Computed values

crystal, case, method, remark, result
"HfO2 with the monoclinic P21/c structure, Sr acceptors on 3.12% of the cation sublattice, O-site vacancies (1.56%) providing charge compensation", "Hf31SrO63 SQS supercell, one configuration, matched to the polar phase's (111) plane at +2% biaxial strain, own lowest-energy orientation", r2SCAN+rVV10, not checked against measurements, minimum pseudocubic lattice parameter 4.945 Å; intermediate axis length of the pseudocubic unit cell 5.115 Å; long-axis lattice parameter of the pseudocubic cell 5.308 Å
Ru(0001) (clean surface), "reaction SiMe2(tBu)(NMe2) → C8H20NSi* + H* (by C-H scission; SiMe2(tBu)(NMe2) = (tert-butyl)(dimethylamino)dimethylsilane), simulation cell cross-section 1.01 nm²", r2SCAN+rVV10, this method missed its lab check on barriers, transition-state energy relative to the adsorbed state 0.33 eV; ΔETS (vs. separated reactants) -1.03 eV